HfPtNi2Al4 (space group R3m), on the lattice of TiPtNi2Al4 | DFT-r2SCAN | average DOS within approximately ±0.2 eV of the Fermi level 0.468 states/eV per atom
Fe3PtPd2Ni2 (space group Amm2), under biaxial strain of -0.5% in the (010) plane | DFT-PBEsol | average DOS within approximately ±0.2 eV of the Fermi level 0.802 states/eV per atom | near-EF spin polarization -60.70 % | maximum site-projected spin moment 2.970 Bohr magnetons
Hf2Si3N5 (space group I4/mmm) | DFT-r2SCAN | average DOS within approximately ±0.2 eV of the Fermi level 0.179 states/eV per atom
Ag7Zn3 (space group C2/m) | DFT-HSE06 | average DOS within approximately ±0.2 eV of the Fermi level 0.228 states/eV per atom
ordered Cs0.5Li0.5Hg2Bi (space group P3m1) | optPBE-vdW | average DOS within approximately ±0.2 eV of the Fermi level 0.288 states/eV per atom
A-type Ce2O3, under biaxial strain of -4.5% in the (11-20) plane | DFT-r2SCAN | average DOS within approximately ±0.2 eV of the Fermi level 1.256 states/eV per atom | near-EF spin polarization 99.67 % | maximum site-projected spin moment 0.926 Bohr magnetons
V3Pb (space group Cmcm) | DFT-HSE06 | average DOS within approximately ±0.2 eV of the Fermi level 0.486 states/eV per atom | Hill-averaged shear modulus GH 62.07 GPa | VRH Young's modulus 160.8 GPa | polycrystalline Poisson's ratio ν (Hill average) 0.295 | longitudinal sound speed in the polycrystalline material 4.748 km s⁻¹ | speed of sound (shear waves, polycrystal) 2.558 km s⁻¹
MgAg4As2 (space group R-3m) | DFT-PBEsol | average DOS within approximately ±0.2 eV of the Fermi level 0.150 states/eV per atom
3R-TaSe2, P = 8 GPa | HISS | average DOS within approximately ±0.2 eV of the Fermi level 0.576 states/eV per atom | average band velocity magnitude at EF 3.750 10⁵ m/s
MgTaNi2 (space group P4/mmm) | mBEEF | average DOS within approximately ±0.2 eV of the Fermi level 0.508 states/eV per atom | average band velocity magnitude at EF 4.185 10⁵ m/s
Pt3Ni3Ge4 (space group Cm), P = 2.5 GPa | DFT-r2SCAN | average DOS within approximately ±0.2 eV of the Fermi level 0.412 states/eV per atom
HfTiAg3 (space group P4mm) | SCAN+rVV10 | average DOS within approximately ±0.2 eV of the Fermi level 0.447 states/eV per atom | near-EF spin polarization 1.13 % | maximum site-projected spin moment 0.611 Bohr magnetons
ReCl6 (space group P-31m) | TASK | average DOS within approximately ±0.2 eV of the Fermi level 0.500 states/eV per atom | near-EF spin polarization 100 % | maximum site-projected spin moment 1.130 Bohr magnetons
Na2CoNiO4 (space group C2/m), strained +3.6% in shear between [100] and [010] | DFT (LDA) | average DOS within approximately ±0.2 eV of the Fermi level 0.656 states/eV per atom | maximum site-projected spin moment 0.000 Bohr magnetons
Hf2Mn2N (space group Cmmm), keeping the Hf2Ti2N lattice | DFT-PBEsol | average DOS within approximately ±0.2 eV of the Fermi level 0.818 states/eV per atom | near-EF spin polarization -21.33 % | Hill-averaged shear modulus GH 60.41 GPa | VRH Young's modulus 132.8 GPa | maximum site-projected spin moment 2.680 Bohr magnetons | polycrystalline Poisson's ratio ν (Hill average) 0.099
V3B2 (space group P4/mbm), under biaxial strain of -1.6% in the (001) plane | DFT-PBEsol | average DOS within approximately ±0.2 eV of the Fermi level 0.342 states/eV per atom | E_strain 9.647 meV/atom | half-trace of the in-plane stress tensor (compression negative) -10.17 GPa
Y2TiCoSi2 (space group P-4m2) | DFT-HSE06 | average DOS within approximately ±0.2 eV of the Fermi level 0.309 states/eV per atom | near-EF spin polarization 11.25 % | maximum site-projected spin moment 1.829 Bohr magnetons
Co3Cu3Al2 (space group Amm2), under biaxial strain of +1.5% in the (001) plane | DFT-r2SCAN | average DOS within approximately ±0.2 eV of the Fermi level 0.552 states/eV per atom | near-EF spin polarization -45.23 % | maximum site-projected spin moment 1.604 Bohr magnetons
MnB4 (space group Immm) | r2SCAN+SOC | average DOS within approximately ±0.2 eV of the Fermi level 0.099 states/eV per atom | maximum site-projected spin moment 0.715 Bohr magnetons | largest absolute orbital contribution to an atom's magnetic moment 0.001 Bohr magnetons
Ag4CuAl3 (space group P2/m) | WC | average DOS within approximately ±0.2 eV of the Fermi level 0.269 states/eV per atom
Sc4GeSe3 (space group Cmmm) | DFT-PBEsol | average DOS within approximately ±0.2 eV of the Fermi level 0.427 states/eV per atom | Hill-averaged shear modulus GH 52.68 GPa | VRH Young's modulus 131.3 GPa | polycrystalline Poisson's ratio ν (Hill average) 0.246 | longitudinal sound speed in the polycrystalline material 5.532 km s⁻¹ | speed of sound (shear waves, polycrystal) 3.209 km s⁻¹
MgHfCu4 (space group F-43m) | DFT-r2SCAN | average DOS within approximately ±0.2 eV of the Fermi level 0.320 states/eV per atom
NbW4Co5 (space group P4/mmm) | DFT-PBEsol | average DOS within approximately ±0.2 eV of the Fermi level 1.273 states/eV per atom
LaSn (space group Cmcm), +3% shear strain between [100] and [010] | SCAN+rVV10 | average DOS within approximately ±0.2 eV of the Fermi level 0.743 states/eV per atom | average band velocity magnitude at EF 3.602 10⁵ m/s